second transition state in the aqueous oxidation of the Si-Si bond of SiF3-SiH3 (a cluster model of silicon) by peracetic acid with HF, 3 further explicit waters, etchant at 1 mol/L, its parts already together, multistep oxidation; at this point: Si-O forms, Si-Si breaks and O-O breaks / ωB97M-V/SMD//B3LYP-D4 / Si–Si(leaving group) Wiberg bond index: 0.71 / central Si atomic charge (IAO): 1.73 e / IAO partial charge of the leaving silicon atom: 0.33 e
first transition structure for solution-phase (water) oxidation of the Si–Si linkage of SiH(OH)2–SiH3, a silicon cluster model, by ClO⁻, 3 further explicit waters, etchant at 1 mol/L, multistep oxidation; at this point: Si-O forms / ωB97M-V/SMD//B3LYP-D4 / Si–Si(leaving group) Wiberg bond index: 0.92 / central Si atomic charge (IAO): 1.25 e / IAO partial charge of the leaving silicon atom: 0.29 e / Wiberg bond order (WBO) of the forming silicon–oxygen bond: 0.07
first intermediate in the aqueous cleavage of the Si-Si bond of SiH-Si at a corner of a ten-atom cage cut from silicon and capped with H, as on a (111) face (a cluster model of silicon) by water (helped by H3PO4), 3 further explicit waters, etchant at 1 mol/L, associative path; at this point: adduct / ωB97M-V/SMD//B3LYP-D4 / Si–Si(leaving group) Wiberg bond index: 0.39 / central Si atomic charge (IAO): 0.58 e / IAO partial charge of the leaving silicon atom: -0.19 e / Wiberg bond index (WBI) for the new Si-O bond: 0.62
the first intermediate in the aqueous oxidation of the Si-Si bond of SiH2(NH2)-SiH3 (a cluster model of silicon-rich nitride) by H2O2, 3 further explicit waters, etchant at 1 mol/L, multistep oxidation; at this point: with the bond whole / ωB97M-V/SMD//B3LYP-D4 / Si–Si(leaving group) Wiberg bond index: 0.96 / central Si atomic charge (IAO): 0.67 e / IAO partial charge of the leaving silicon atom: 0.52 e